Simulation summary

Compound; Case; Theory; Remark; Result
gas-phase reaction AlEt3(thf) → AlEt3 + THF; thf: tetrahydrofuran; a collision-limit estimate on CCSD(T)//PBE0-D3(BJ); not checked against measurements; "log10 of an upper bound on the high-pressure rate constant in s⁻¹ at 200 °C 7.8; log10 of an upper bound on the high-pressure rate constant in s⁻¹ at 300 °C 9.7; log10 of an upper bound on the high-pressure rate constant in s⁻¹ at 400 °C 11.1"
[Hf(HO₂)₂(OH)₂(H₂O)₂]⁰(aq); "distorted pentagonal bipyramidal, singlet, ligand bound by 2 O and 1 OH, protonated at O and coordinated O; ligand, in any protonation state: peroxide"; B3LYP-D4/C-PCM with no outer waters; -; longest Hf–OH2 bond length 2.336 angstrom
N on O's site in amorphous In-Ga oxide (In:Ga = 1:2); at an O site originally bonded to Ga at 1.89 Å, Ga at 2.10 Å, In at 2.21 Å, In at 2.24 Å; HSE06 hybrid DFT; "a learned potential made the glass; not checked against measurements, and a related check on crystals missed; one site in one model"; "energy change on filling the oxygen vacancy from ½N₂ (charge 0 before and -1 after, Fermi level at the conduction band edge, negative if favourable) -0.19 eV; energy change on filling the oxygen vacancy from ½N₂ (charge +2 before and -1 after, Fermi level at the conduction band edge, negative if favourable) 0.14 eV"
amorphous ternary oxide containing indium and zinc in a mole ratio of 1 to 5; "O atom (bonded to 4 Zn; 3.54 Å from the defect) at interstitial H (charge +1; as a hydroxyl; nearest metals Zn at 2.4 Å, Zn at 2.4 Å, Zn at 2.4 Å, Zn at 2.5 Å and Zn at 2.5 Å)"; HSE06 on r²SCAN geometries; "such values missed their lab check; a learned potential made the glass"; ¹⁷O quadrupole coupling C_Q (eQV_zz/h) -1.47 MHz
monoclinic HfO₂; interstitial Ta (Taᵢ), charge 0, spin 1/2, about C1 symmetry, nucleus: Hf with 7 O at 2.07 to 2.30 Å and 1 Ta at 2.60 Å, 2.6 Å from the atom with the most spin; HSE06 hybrid DFT; "hardly checked against measurements for such a metal; the orbital term is left out, and may be large; the isotropic part lacks core polarization"; "¹⁷⁷Hf HFC principal value Aii (lowest in magnitude) -0.87 MHz; principal component of A(¹⁷⁷Hf) with the second-largest magnitude -10.8 MHz; largest-magnitude principal value of the ¹⁷⁷Hf hyperfine tensor -13.3 MHz"
amorphous In-Ga-Zn oxide (In:Ga:Zn = 2:1:2); "Zn atom (bonded to 4 O; 3.83 Å from the defect) at an O vacancy (charge +2; the missing O was bonded to 3 In; nearest metals In at 2.5 Å, In at 2.5 Å, In at 2.5 Å, In at 3.3 Å and Zn at 3.4 Å)"; HSE06 on r²SCAN geometries; "such values missed their lab check; a learned potential made the glass; includes a lasting rearrangement of the glass"; QCC C_Q for Zn-67 -25.4 MHz
bare TiN(100); "MoCl5 adsorbed on a full inhibitor layer of pyrrole (bound by pyrrole → C4H4N* + ½ H2; 3.9 per nm²), less one molecule per cell,, 1.78 nm² cell"; transition-state theory on rev-vdW-DF2//r²SCAN+rVV10; "not checked against measurements; with estimated vibrations"; "activation energy of non-dissociative desorption at 400 °C (Arrhenius) 2.01 eV; lg(k_des/s⁻¹), molecular desorption, T = 250 °C -0.2; lg(k_des/s⁻¹), molecular desorption, T = 400 °C 4.2; lg(k_des/s⁻¹), molecular desorption, T = 550 °C 6.9"
SiH₂Cl₂* dissociation to SiHCl₂* + H* over the Ru/Si-terminated CsCl-type RuSi(110) slab; -; rev-vdW-DF2; "this method missed its lab check; it probably has a faster way to split"; "energy barrier for the surface reaction from the adsorbed initial state 0.29 eV; saddle-point energy with respect to the gaseous reactant -1.40 eV"
polar orthorhombic (Pca21) Hf0.5Zr0.5O2 with N on 6.25% of the anion sites and compensating vacancies on 3.12% of the O sites; stress-free, one quasi-random Hf16Zr16O58N4 cell; HSE06 hybrid DFT; -; "one third of the trace of the static dielectric tensor at fixed strain 26.8; κ along the long axis a (static, fixed strain) 21.0; εb at fixed strain (static) 26.6; static dielectric constant along the polar c axis at fixed strain 32.9"
amorphous In-Ga-Zn oxide (In:Ga:Zn = 5:1:6); O atom (bonded to 1 In and 3 Zn at 1.88 to 2.32 Å), defect-free, quenched sample 1; LAK on r²SCAN geometries; "such values missed their lab check; a learned potential made the glass"; ¹⁷O quadrupole coupling C_Q (eQV_zz/h) 3.41 MHz
Y-doped wurtzite Al₀.₇₅Sc₀.₂₅N with Y on 16.7% of cation sites; (0001) thin film under -3% biaxial strain, one quasirandom Al₂₈Sc₁₂Y₈N₄₈ supercell, monodomain state; r2SCAN meta-GGA; not checked against measurements; "elastic stiffness C11 275 GPa; elastic stiffness C12 153 GPa; elastic stiffness C13 130 GPa; elastic stiffness C33 248 GPa; elastic stiffness C44 65 GPa"
ZrF4 adsorbed on Si-terminated ZrSi2(021) (axes c < a < b); -; rev-vdW-DF2; -; "d_min(Zr–Si), adsorbate Zr to surface Si 2.77 angstrom; shortest zirconium-zirconium bond from adsorbate to surface 3.49 angstrom; d_min(F–Zr), adsorbate F to surface Zr 2.21 angstrom; longest Zr–F bond in the adsorbed species 2.10 angstrom"